{"formula": "CdGe₃Br₈", "sg": "R-3m", "xc": "r2SCAN+rVV10 shifted to the HSE06 gap", "onset of direct absorption at 1 per μm [eV]": 3.41, "calculated onset above band gap [eV]": 0.19, "onset of direct absorption at 10 per μm [eV]": 3.77, "direct absorption at 589 nm [per μm]": 0.00, "efficiency of an ideal solar cell 0.5 μm thick by direct absorption [%]": 1.6}
{"formula": "C₅H₄O₃", "sg": "P2₁2₁2₁", "xc": "r2SCAN+rVV10 shifted to the HSE06 gap", "onset of direct absorption at 1 per μm [eV]": 4.98, "calculated onset above band gap [eV]": 0.00, "onset of direct absorption at 10 per μm [eV]": 5.04, "direct absorption at 589 nm [per μm]": 0.00, "efficiency of an ideal solar cell 0.5 μm thick by direct absorption [%]": 0.0}